Computed values

compound; space group; theory; result
Ti6Sn2Si; P-62m; DFT-r2SCAN; "Ti 3d PDOS at EF (states/eV/Ti atom) 0.68; Sn 5s PDOS at EF (states/eV/Sn atom) 0.003; Sn 5p PDOS at EF (states/eV/Sn atom) 0.099; Si 3p PDOS at EF (states/eV/Si atom) 0.020"
Sr2Rh4Sn3As; P-4m2, tetragonal; DFT-r2SCAN; "Bader partial charge averaged over Sr sites 1.42 e; Bader partial charge averaged over Rh sites -0.83 e; Bader partial charge averaged over Sn sites 0.28 e; Bader partial charge averaged over As sites -0.38 e"
La6Sn2C; Fm-3m; DFT-r2SCAN; "modulus of rigidity (G) 21.4 GPa; Young's modulus E 55.0 GPa; Poisson coefficient 0.28; density ρ 6.65 g/cm^3; bulk modulus (K) 42.6 GPa; Ranganathan–Ostoja-Starzewski anisotropy index 0.74"
Mg2Ir12Si7; P-6; DFT-r2SCAN; "Bader partial charge averaged over Mg sites 1.69 e; Bader partial charge averaged over Ir sites -1.19 e; Bader partial charge averaged over Si sites 1.56 e"
ThHfN2Se; P2_1/m, monoclinic; r2SCAN shifted to the HSE06 gap; "direct absorption onset at α = 1 μm⁻¹ 3.57 eV; calculated optical absorption onset relative to Eg 0.46 eV; direct absorption onset at α = 10 μm⁻¹ 3.88 eV; α_dir(589 nm) 0.00 per μm; ideal solar cell efficiency η (thickness L = 0.5 μm, direct absorption) 0.9 %"
Hg3OCl2; P-1; r2SCAN+rVV10; "minimum Hg–O interatomic distance 2.00 angstrom; minimum Hg–Cl interatomic distance 2.30 angstrom"
Y5InTe4; I4/m, tetragonal; r2SCAN+rVV10; "free-carrier plasma frequency 3.49 eV; rms band velocity at the Fermi level 6.18 ×10⁵ m/s; ρλ 25.6 ×10⁻¹⁶ Ω m²; lowest free-carrier plasma energy 3.29 eV; maximum plasma frequency 3.85 eV; best-axis ρλ 21.3 ×10⁻¹⁶ Ω m²"
Zr2WPt; P4/mmm; DFT-r2SCAN; "color coordinate L* 82; CIELAB a* -3; CIELAB b* -1; chroma (C*ab) 3"
Hf6TiSb2; P-62m, hexagonal; DFT-r2SCAN; "color coordinate L* 79; CIELAB a* -1; CIELAB b* 7; chroma (C*ab) 7"
Ca2AlO3F; P4/nmm; DFT-r2SCAN; ΔHf -3.48 eV/atom
Sr3Au3Sn2; Cmcm, orthorhombic; DFT-r2SCAN; "width of the hyperbolic region 0.00 eV; avg. Im ε_inter for λ from 800 to 2500 nm 24"
TiMnIr2; P4/mmm, tetragonal; DFT-r2SCAN; "density of states at the Fermi level with spin-orbit coupling 0.32 per eV per atom; cohesion energy calculated with SO coupling 5.93 eV/atom"
CaPd10P3; Fm-3m, cubic; DFT-r2SCAN; ΔHf -0.62 eV/atom
V2Co3Zn; P4/mmm, tetragonal; DFT-r2SCAN; ΔHf -0.12 eV/atom
Y2Fe17N3; P63/mmc; DFT-r2SCAN; ΔHf -0.27 eV/atom
La5Si3C; P63/mcm; DFT-r2SCAN; "Re(ε) at 633 nm 8.5; imaginary part of the dielectric function at 633 nm 16"
NaCuScTe3; P21/m; r2SCAN+rVV10; "color coordinate L* 60; CIELAB a* 4; CIELAB b* 4; chroma (C*ab) 6"
Pa6CCl15; I4mm, tetragonal; DFT-HSE06; calculated smallest direct band-gap energy Eg,dir 1.15 eV
LaYNiIr; Amm2; DFT-r2SCAN; ΔHf -0.58 eV/atom
TiPd8Zn2; C2/m, monoclinic; DFT-r2SCAN; "ε2 at 3 eV excluding the intraband (Drude) term 14; ε2 at 5 eV excluding the intraband (Drude) term 5.6"
CaYAgTe3; P2_1/m, monoclinic; r2SCAN+rVV10; "EFG Vzz (Ag) 2.04 ×10²¹ V/m²; asymmetry parameter of the electric field gradient at Ag 0.83; EFG Vzz (Ca) -1.32 ×10²¹ V/m²; asymmetry parameter of the electric field gradient at Ca 0.46; abs(CQ) for Ca 1.31 MHz; highest Ca NQR frequency 0.274 MHz"
PbY2CoO6; P2_1/c, monoclinic; r2SCAN+U; "Bader partial charge averaged over Pb sites 2.06 e; Bader partial charge averaged over Y sites 2.24 e; Bader partial charge averaged over Co sites 1.40 e; Bader partial charge averaged over O sites -1.32 e"
Hg2SnS2Br2; P2_1/c, monoclinic; r2SCAN+rVV10; incompressibility 24 GPa
KNaPu2Br8; P2/m, monoclinic; r2SCAN+U; "Bader partial charge averaged over K sites 0.85 e; Bader partial charge averaged over Na sites 0.89 e; Bader partial charge averaged over Pu sites 1.97 e; Bader partial charge averaged over Br sites -0.71 e"